Simulation summary

* Zn2Al2Au2Sc3 (space group Cm): r²SCAN calculated band gap 0.00 eV